Simulation summary

formula; space group; system; method; remark; surface energy [J/m2]
BaAgBiSe3; P21/m; (010) surface, 6.4 Å film; r²SCAN+D3(BJ)+SOC; doubtful: it includes the strain energy of another functional's geometry; 0.67
Ca3Sn; P63/mmc; (0001) slab, film thickness 11.1 Å; PET-MAD-S 1.6 (machine-learned potential); -; 0.69
MgMnF4; C2/c; (001) slab, film thickness 7.3 Å; r²SCAN+rVV10; doubtful: it includes the strain energy of another functional's geometry; 0.79
trirutile zinc tantalate; -; (001) slab, film thickness 4.6 Å; AM05; -; 2.68
WMo2CrN4; P-6m2; (11-20) slab, film thickness 5.6 Å; HSE03+SOC; doubtful: it includes the strain energy of another functional's geometry; 2.41
Sc2Te3 (scandium sesquitelluride); Fddd; (100) slab, film thickness 8.1 Å; DFT-PBEsol; -; 0.73
TiPd7; I4/mmm; (100) surface, 9.7 Å film; vdW-DF3-opt2; doubtful: it includes the strain energy of another functional's geometry; 2.04
Zr2TiN; Immm; (100) surface, 4.9 Å film; DFT-r2SCAN; -; 2.27